Computed values

Within DFT (r2SCAN), Ca3 N3 Ni4 Si4 (I4/mmm) is found to have a mean Bader charge (Ca) of 1.48 e, a mean Bader charge (Ni) of -0.51 e, a mean Bader charge (Si) of 1.07 e and a mean Bader charge (N) of -2.22 e.

Ba3 Ge4 O14 Sc2 (C2) was studied in DFT (r2SCAN), where its energy above hull equals 1 meV/atom, its cohesive energy equals 5.74 eV/atom and its density equals 4.94 g/cm³.

YAgNiF6 (P-31c) was studied in r2SCAN+U, where its volume equals 14.9 Å³/atom.

Within DFT (r2SCAN), Ca1 Hf1 Ni10 (Pmmm) is found to have a quadrupole coupling size (Hf) of 1987 MHz and a highest NQR line (Hf) of 425 MHz.

Within r2SCAN+rVV10, Am5 Na1 Se8 (I-4) is found to have a states at Fermi level with spin-orbit coupling of 1.00 per eV per atom.

Mn2 O24 P6 Ti3 V1 (P1) was studied in r2SCAN+U, where its bulk over shear modulus equals 2.41, its longitudinal sound speed equals 8.11 km/s, its transverse sound speed equals 4.19 km/s, its mean sound speed equals 4.69 km/s, its Debye temperature equals 603 K and its minimum lattice thermal conductivity equals 1.7 W/(m K).

Within r2SCAN+rVV10, Br2 La1 O2 Y1 (P4mm) is found to have a distance to the next valence band of 0.00 eV.

Within DFT (r2SCAN), Co5 Ni6 Rh1 (Cmmm) is found to have a states at the Fermi level of 0.68 per eV per atom.

Ru2 Sc2 Y1 (P4/mbm) was studied in DFT (r2SCAN), where its reflectance (450 nm) equals 53 %, its reflectance (550 nm) equals 54 %, its reflectance (633 nm) equals 55 % and its reflectance (650 nm) equals 57 %.

Within DFT (r2SCAN), the 193Ir Mössbauer spectrum of SrIrPd2Al4 (R-3m) is found to have an isomer shift against Ir metal (Ir) of 0.17 mm/s.

Al4 Ir2 Rh1 Ti1 (R-3m) was studied in DFT (r2SCAN), where its states at the Fermi level per eV per atom of its element (Ti 3d) equals 1.66, its states at the Fermi level per eV per atom of its element (Rh 4d) equals 0.29, its states at the Fermi level per eV per atom of its element (Ir 5d) equals 0.28 and its states at the Fermi level per eV per atom of its element (Al 3p) equals 0.13.

MnFe2SnC (C2/m) was studied in DFT (r2SCAN), where its electrons per atom (filled shells, Sn 5p) equals 3.1, its band centre from the Fermi level (filled shells, Sn 5p) equals -4.09 eV, its electrons per atom (filled shells, C 2p) equals 3.6 and its band centre from the Fermi level (filled shells, C 2p) equals -5.06 eV.

Within DFT (r2SCAN), Hf1 Ni1 Ti2 (P4/mmm) is found to have a formation energy of -0.15 eV/atom.

Within DFT (r2SCAN), Sc3Zr2 (C2/c) is found to have a mean Bader charge (Sc) of 1.00 e and a mean Bader charge (Zr) of -1.51 e.

Within r2SCAN+rVV10, P6 Sn1 Sr7 (Ibam) is found to have an elastic constant (C44) of 19.2 GPa, an elastic constant (C55) of 20.0 GPa and an elastic constant (C66) of 22.0 GPa.

Within DFT (r2SCAN), Al12 Au7 La2 (P-3) is found to have a states at the Fermi level of 0.33 per eV per atom.

Within DFT (r2SCAN), Ca2 La2 Mg3 (Cmmm) is found to have an electrons per atom (filled shells, La 5d) of 2.9, a band centre from the Fermi level (filled shells, La 5d) of -1.15 eV, an electrons per atom (filled shells, La 4f) of 0.1 and a band centre from the Fermi level (filled shells, La 4f) of -0.65 eV.

Ir2 Np1 (Fd-3m) was studied in DFT (r2SCAN), where its electrons per atom (filled shells, Np 6d) equals 2.5, its band centre from the Fermi level (filled shells, Np 6d) equals -3.38 eV, its electrons per atom (filled shells, Np 5f) equals 4.1, its band centre from the Fermi level (filled shells, Np 5f) equals -1.11 eV, its electrons per atom (filled shells, Ir 5d) equals 7.8 and its band centre from the Fermi level (filled shells, Ir 5d) equals -3.25 eV.

Within DFT (r2SCAN), ZnGeTeO6 (P-31c) is found to have a bulk modulus of 154 GPa.

Within DFT (r2SCAN), ZrFe6Sn6 (P6/mmm) is found to have a plasma frequency of 1.11 eV, a rms Fermi velocity of 2.00 ×10⁵ m/s, a resistivity times mean free path of 100 ×10⁻¹⁶ Ω m², a lowest plasma frequency of 1.05 eV, a highest plasma frequency of 1.23 eV and a resistivity times mean free path along best axis of 90.5 ×10⁻¹⁶ Ω m².

Cu1 F4 K2 (Cmce) was studied in r2SCAN+U, where its quadrupole coupling size (Cu) equals 120 MHz and its highest NQR line (Cu) equals 60.2 MHz.

Ti2MnIr2ZnAl2 (P-4m2) was studied in DFT (r2SCAN), where its colour CIELAB (L*) equals 78, its colour CIELAB (a*) equals -1, its colour CIELAB (b*) equals -3 and its colour CIELAB (C*) equals 3.

Within DFT (r2SCAN), As5 La3 Ti1 (P6_3/mcm) is found to have a band centre from the Fermi level (filled shells, As 4s) of -10.43 eV, an electrons per atom (filled shells, As 4p) of 3.6 and a band centre from the Fermi level (filled shells, As 4p) of -2.45 eV.

ordered Cs1.5K0.5CdPb (Pm) was studied in DFT (r2SCAN), where its electrons per atom (filled shells, Cs 5p) equals 6.0, its band centre from the valence band top (filled shells, Cs 5p) equals -10.12 eV, its electrons per atom (filled shells, K 3p) equals 6.0, its band centre from the valence band top (filled shells, K 3p) equals -15.60 eV, its electrons per atom (filled shells, Cd 4d) equals 10 and its band centre from the valence band top (filled shells, Cd 4d) equals -8.78 eV.

Within DFT (r2SCAN), Au2 In2 Mg5 Rh1 (P4/mbm) is found to have a plasma frequency of 5.75 eV, a rms Fermi velocity of 8.68 ×10⁵ m/s, a resistivity times mean free path of 13.7 ×10⁻¹⁶ Ω m², a lowest plasma frequency of 5.73 eV, a highest plasma frequency of 5.76 eV and a resistivity times mean free path along best axis of 13.1 ×10⁻¹⁶ Ω m².

Within r2SCAN+U, Ni3 O16 P4 Ti1 (Pm) is found to have a states at the Fermi level per eV per atom of its element (Ni 3d) of 0.17, a states at the Fermi level per eV per atom of its element (Ti 3d) of 0.022, a states at the Fermi level per eV per atom of its element (P 3p) of 0.004 and a states at the Fermi level per eV per atom of its element (O 2p) of 0.091.

The 119Sn Mössbauer spectrum of NaLiSnO3 (C2/m) was studied in DFT (r2SCAN), where its isomer shift against CaSnO3 or SnO2 (Sn) equals 0.23 mm/s, its quadrupole splitting (Sn) equals -0.32 mm/s, its field gradient Vzz (Sn) equals 3.74 ×10²¹ V/m² and its field gradient's asymmetry (Sn) equals 0.41.

Within DFT (r2SCAN), Y12Fe3In2 (I4/mmm) is found to have a field gradient Vzz (In) of -11.8 ×10²¹ V/m², a field gradient's asymmetry (In) of 0.04, a quadrupole coupling size (In) of 220 MHz and a highest NQR line (In) of 36.6 MHz.

Within DFT (r2SCAN), B3 Ni7 (P6_3mc) is found to have a formation energy of -0.26 eV/atom.

Within r2SCAN+rVV10, Al2 As4 Sr3 (C2/c) is found to have a mean Bader charge (Sr) of 1.44 e, a mean Bader charge (Al) of 2.00 e and a mean Bader charge (As) of -2.08 e.

Ge1 Te1 Zr2 (R3m) was studied in DFT (r2SCAN), where its plasma frequency equals 0.96 eV, its rms Fermi velocity equals 3.03 ×10⁵ m/s, its resistivity times mean free path equals 173 ×10⁻¹⁶ Ω m², its lowest plasma frequency equals 0.74 eV, its highest plasma frequency equals 1.05 eV and its resistivity times mean free path along best axis equals 144 ×10⁻¹⁶ Ω m².

Cl6 H8 N2 Pt1 (Fm-3m) was studied in r2SCAN with spin–orbit coupling, where its valence spin splitting equals 0.00 meV, its valence spin splitting coefficient α equals 0.00 eV Å, its conduction spin splitting equals 0.00 meV and its conduction spin splitting coefficient α equals 0.00 eV Å.